Simulation summary

compound, system, theory, remark, surface stress along the cell's 6.73 Å edge (positive if tensile) [N/m], surface stress perpendicular to the cell's 6.73 Å edge (positive if tensile) [N/m], magnitude of the shear surface stress along the cell's 6.73 Å edge [N/m]
a free-standing (-111) film of 5 cation layers cut from monoclinic (P21/c) Hf0.5Zr0.5O2, "Hf and Zr in alternate planes, with 4 H2O taken up on each face per 44 Å² cell", r²SCAN+rVV10, not checked against measurements, 1.20, 1.71, 0.09